{"formula": "hydroxylated α-cristobalite SiO2(101) (single silanols, 4.9 OH/nm²)", "case": "O atom (in C4H10O2Sb; bonded to C and Sb; accepting an H bond from O) of the adsorbed product of the step O-H* + Sb(OEt)3 → O-Sb(OEt)2* + EtOH, coverage 0.61 per nm²", "xc": "r2SCAN ΔSCF on r2SCAN+rVV10 geometries", "remark": "its lab check passed, but had no case like this; the product may have lower forms; less sure, as electrons probably drifted into a level that the hole pulls down", "O 1s core-level binding energy (CLBE, from the surface's pre-adsorption vacuum level, aligned to one measured peak) [eV]": 537.19, "O 1s chemical shift referenced to the substrate's own O 1s line [eV]": -0.78, "final-state contribution to the O 1s core-level shift relative to the substrate peak [eV]": -0.68}
{"formula": "originally adsorbate-free amorphous HfO2 following an uptake of 5.0 HBr per nm²", "case": "reaction HBr(g) → HBr(surface, split or whole), 1.20 nm² cell", "xc": "HSE06//r2SCAN+rVV10", "remark": "not checked against measurements; a rebuilt layer, which a real surface needn't reach; one patch of a glass that a learned potential made", "cumulative average reaction energy up to this coverage, starting from zero [eV]": -1.40, "coverage-averaged reaction energy, 2.5 nm⁻² → this coverage [eV]": -0.99}